Simulation summary

monoclinic Ra₂SrSeS₂ (space group C2/c)
functional: r2SCAN
formation energy per atom: -2.29 eV per atom

Mn3Co4Zn (space group R-3m)
functional: HSE06
remark: doubtful
formation energy per atom: -0.08 eV per atom

tetragonal barium lithium zinc germanide (Ba₄LiZn₃Ge₄) (space group I4̄2m)
functional: PET-OMat-S (machine-learned potential)
formation energy per atom: -0.48 eV per atom

tetragonal magnesium silver gallium sulfide (Mg₂AgGaS₄) (space group I4̄2m)
functional: PBEsol
formation energy per atom: -0.98 eV per atom